Compound  Space group  Case  Functional  Remark  CQ(⁶⁹Ga) [MHz]  Electric field gradient asymmetry parameter  Voronoi spin population of the atom [electrons]  s contribution to the site's PAW-sphere spin magnetisation [electrons]  net p-electron spin within the atom's projector augmented-wave sphere [electrons]  Nd↑ − Nd↓ in the atom's PAW sphere [electrons]
wurtzite GaN  P63mc  Mn on Ga's site next to a vacancy of Ga, charge +1, spin 2, about C1 symmetry, nucleus: Ga with 4 N at 1.93 to 1.94 Å, 4.53 Å from the atom with the most spin  HSE06  a state with opposed spins is lower; the ground state is unsure  8.42  0.44  -0.003  -0.006  -0.010  0.010